Computed values

La1 O6 Ta1 Th1 in P321 was studied in r2SCAN meta-GGA, where its formation energy equals -3.7 eV/atom.
F12 Hg3 Mg4 in R3 was studied in r2SCAN+rVV10, where its formation energy equals -2.9 eV/atom.